DFT results

When Cu(111) on AlF3(11−20) (rhombohedral trifluoride type) is calculated with r²SCAN+rVV10 with HSE06 band edges, the barrier height Φ_Bn is 1.79 eV.
We ran r²SCAN+rVV10 with HSE06 band edges on a tetragonal PbTiO3(100)/MoSe2(0001) heterostructure and found that its valence band step from MoSe2 to PbTiO3 is -0.61 eV and its conduction band step from MoSe2 to PbTiO3 is 0.85 eV.
When P213 CoSi(111) on Fm-3m Rb2PbCl6(111) is calculated with r²SCAN+rVV10, the smallest cross-interface atomic separation is 2.21 Å and the dipole-induced potential shift at the interface is -0.81 eV.
When an AgGaSe2(101)/cubic GeTe(110) heterostructure is calculated with r²SCAN+rVV10 with HSE06 band edges, the valence band step from GeTe to AgGaSe2 is -1.02 eV and the conduction band step from GeTe to AgGaSe2 is 0.08 eV.
We ran r²SCAN with hybrid band edges on a-Si0.9Er0.1O1.67N0.19 in contact with GaN (remark: a learned potential made the glass; this method failed a lab check: barrier for electrons; 4f levels left out) and found that its conduction band offset (CBO, Si0.9Er0.1O1.67N0.19 relative to GaN) is 3.648 eV.
We ran r²SCAN with HSE06 band edges on crystalline Ti on an a-Al2O3 substrate, with 4.5 interfacial O atoms per nm² (remark: a learned potential made the glass; doubtful) and found that its barrier height Φ_Bp is 4.739 eV.
When Fe on amorphous SiO2 is calculated with r²SCAN with HSE06 band edges (remark: a learned potential made the glass; doubtful), the barrier height Φ_Bp is 5.069 eV.
We ran r²SCAN+rVV10 on Pnnm NiSb2(110) on R-3m KPrTe2(0001) (remark: this method failed a lab check: work of separation) and found that its W_sep is 0.43 J/m^2.
When Be(0001) on AlN(11−20) (wurtzite type) is calculated with r²SCAN+rVV10, the interfacial spacing d is 1.97 Å.
We ran r²SCAN+rVV10 with HSE06 band edges on a Sr2Ta2O7(010)/LaCrO3(100) heterostructure and found that its valence band step from LaCrO3 to Sr2Ta2O7 is -1.78 eV and its conduction band step from LaCrO3 to Sr2Ta2O7 is -1.83 eV.
When Ba(110) on In2O3(01−12) (corundum structure) is calculated with r²SCAN+rVV10 (remark: this method failed its lab check), the W_sep is 2.32 J/m^2, the effective work of adhesion min(W_sep, 2γ_metal) is 0.80 J/m^2 and the wetting angle is 0 degrees.
When P4/mbm Ta3B2(110) on Fm-3m Pt(111) is calculated with r²SCAN+rVV10, the W_sep is 5.84 J/m^2, the smallest cross-interface atomic separation is 2.48 Å and the contact potential difference Φ(Ta3B2) − Φ(Pt) is -0.88 eV.
When Pb2ZrTiO6(110) [perovskite (100)] with a TiSi2(010) (Cmcm) overlayer is calculated with r²SCAN+rVV10, the smallest cross-interface atomic separation is 1.99 Å and the dipole-induced potential shift at the interface is 0.13 eV.
We ran HSE06 with spin–orbit coupling on the In0.0625Al0.125Ga0.8125N/In0.0625Al0.3125Ga0.625N interface, coherently strained to (0001)-oriented GaN and found that its conduction band step from In0.0625Al0.125Ga0.8125N to In0.0625Al0.3125Ga0.625N is 0.216 eV, its calculated band gap E_g of In0.0625Al0.125Ga0.8125N is 3.163 eV and its calculated band gap E_g of In0.0625Al0.3125Ga0.625N is 3.471 eV.
We ran r²SCAN+rVV10 on NiSi3P4(102) with a Ti2AlC(0001) overlayer (remark: this method failed a lab check: work of separation) and found that its W_sep is 3.67 J/m^2.
When Ir(111) on HfO2(101) (tetragonal zirconia structure) is calculated with r²SCAN+rVV10 with HSE06 band edges, the barrier height Φ_Bn is 3.11 eV.